{"compound": "BMe3 adsorbed on bare TiN(100)", "system": "coverage 0.86 per nm², intact", "method": "r2SCAN+rVV10", "d_min(C_ads-Ti_surf) [Å]": 2.46, "d_min(B_ads-N_surf) [Å]": 1.69, "largest change in d(B–C) from the free to the adsorbed molecule [Å]": 0.106, "largest change in d(C–H) from the free to the adsorbed molecule [Å]": 0.018}